Simulation summary

fivefold-coordinated site on GaF₃(011̄2), reaction Ga(acac)2* + F* + Sn(acac)2(g) → Ga(acac)3* + SnF(acac)(g) at a top Ga atom (originally bonded to 5 F), surface unit cell of 2.01 nm² by rev-vdW-DF2//r2SCAN+rVV10 (remark: not checked against measurements; a state may be metastable) → reaction energy of the ligand's uptake 0.67 eV
β-ZrF4(100), reaction ZrCl3* + F* + HCl(g) → ZrCl4* + HF(g) at a top Zr atom (originally bonded to 6 F), 1.54 nm² cell by RPBE//r2SCAN+rVV10 (remark: not checked against measurements; a state may be metastable) → reaction energy of the ligand's uptake 0.91 eV
(100) surface of δ-ZnCl₂, reaction Zn* + Cl* + HCOOH(g) → Zn(HCOO)* + HCl(g) at a top Zn atom (originally bonded to 4 Cl), surface unit cell of 1.82 nm² by ωB97M-V//r2SCAN+rVV10 (remark: not checked against measurements) → reaction energy of the ligand's uptake 0.19 eV
bare bixbyite In2O3(111), reaction In(tfac)2* + Htfac(g) → In(tfac)3* + H* (on O) (tfac = trifluoroacetylacetonate) at a top In atom (originally bonded to 5 O), 1.78 nm² cell by r2SCAN+rVV10 (remark: not checked against measurements; a state may be metastable; crowded by its periodic images) → reaction energy of the ligand's uptake -1.39 eV
LaF₃(0001), reaction La* + F* + Hdmae(g) → La(dmae)* + HF(g) (dmae = 2-dimethylaminoethoxide) at a top La atom (originally bonded to 9 F), surface unit cell of 1.33 nm² by r2SCAN+rVV10 (remark: not checked against measurements) → reaction energy of the ligand's uptake -0.23 eV
clean anatase TiO₂ (101) slab, reaction Ti(Me2amd)2* + H(Me2amd)(g) → Ti(Me2amd)3* + H* (on O) (Me2amd = N,N'-dimethylacetamidinate) at a top Ti atom (originally bonded to 5 O), surface unit cell of 1.55 nm² by r2SCAN+rVV10 (remark: not checked against measurements; a state may be metastable) → reaction energy of the ligand's uptake -0.19 eV
bare NiO(100), reaction Ni(OCH3)* + CH3OH(g) → Ni(OCH3)2* + H* (on O) at a top Ni atom (originally bonded to 5 O), 1.38 nm² cell by ωB97M-V//r2SCAN+rVV10 (remark: not checked against measurements; another spin state is close in energy) → reaction energy of the ligand's uptake -1.11 eV
fluorinated (101̄0) facet of wurtzite-phase ZnO carrying 11.9 F per square nanometre, reaction Zn* + F* + Sn(acac)2(g) → Zn(acac)* + SnF(acac)(g) at a top Zn atom (originally bonded to 4 F and 1 O), surface unit cell of 1.34 nm² by ωB97M-V//r2SCAN+rVV10 (remark: not checked against measurements; the surface is metastable, as it has a lower form) → reaction energy of the ligand's uptake -1.00 eV
F-covered amorphous Al₂O₃ (7.2 F atoms/nm²), reaction AlH2* + F* + H2(g) → AlH3* + HF(g) at a top Al atom (originally bonded to 2 O and 2 F), surface unit cell of 1.11 nm² by RPBE//r2SCAN+rVV10 (remark: not checked against measurements; a state may be metastable; one patch of a glass that a learned potential made; the surface is metastable, as it has a lower form) → reaction energy of the ligand's uptake 2.04 eV
fluorinated m-ZrO₂(1̄11), F areal density 18.0 × 10¹⁴ cm⁻², reaction Zr(acac)* + F* + Sn(acac)2(g) → Zr(acac)2* + SnF(acac)(g) at a top Zr atom (originally bonded to already come out onto the surface, 6.4 Å from its site, and has 6 F), with surface reconstruction, 1.33 nm² surface cell by rev-vdW-DF2//r2SCAN+rVV10 (remark: not checked against measurements; crowded by its periodic images; includes a rearrangement of the surface; the surface has many rebuilt forms, and lower ones may exist; the surface is metastable, as it has a lower form) → reaction energy of the ligand's uptake -0.78 eV
amorphous AlF3, reaction AlCl2* + F* + SiCl4(g) → AlCl3* + SiFCl3(g) at a top Al atom (originally bonded to 5 F), 1.39 nm² cell by r2SCAN+rVV10 (remark: not checked against measurements; a state may be metastable; one site of one small amorphous model) → reaction energy of the ligand's uptake 0.37 eV
amorphous AlOF, reaction AlBr* + F* + SiBr4(g) → AlBr2* + SiFBr3(g) at a top Al atom (originally bonded to 4 F and 2 O), with surface reconstruction, 1.39 nm² surface cell by r2SCAN+rVV10 (remark: not checked against measurements; a state may be metastable; one site of one small amorphous model) → reaction energy of the ligand's uptake -0.01 eV
amorphous HfF₄, reaction HfCl2* + F* + HCl(g) → HfCl3* + HF(g) at a top Hf atom (originally bonded to 6 F), surface unit cell of 1.39 nm² by rev-vdW-DF2//r2SCAN+rVV10 (remark: not checked against measurements; a state may be metastable; one site of one small amorphous model) → reaction energy of the ligand's uptake 0.41 eV
bare bixbyite Y2O3(111), reaction Y* + H(Me2amd)(g) → Y(Me2amd)* + H* (on O) (Me2amd = N,N'-dimethylacetamidinate) at a top Y atom (originally bonded to 5 O), 1.94 nm² cell by ωB97M-V//r2SCAN+rVV10 (remark: not checked against measurements; a state may be metastable) → reaction energy of the ligand's uptake -2.24 eV
(101̄4) CoCl₂ with one additional CoCl₂ unit, reaction Co* + Cl* + CH4(g) → Co(CH3)* + HCl(g) at the added Co atom (originally bonded to 4 Cl), surface unit cell of 1.49 nm² by rev-vdW-DF2//r2SCAN+rVV10 (remark: not checked against measurements; another spin state is close in energy; its electronic state is in doubt) → reaction energy of the ligand's uptake 1.75 eV
amorphous ZrF₄, reaction Zr(CH3)2* + F* + Al(CH3)3(g) → Zr(CH3)3* + AlF(CH3)2(g) at a top Zr atom (originally bonded to 6 F), surface unit cell of 1.39 nm² by HSE06-D3(BJ)//r2SCAN+rVV10 (remark: not checked against measurements; one site of one small amorphous model) → reaction energy of the ligand's uptake 0.79 eV